Computed values

Au6Zn (R-3m)
functional: DFT-r2SCAN
minimum gold–zinc bond distance d_min: 2.74 Å
shortest Au–Au bond length: 2.76 Å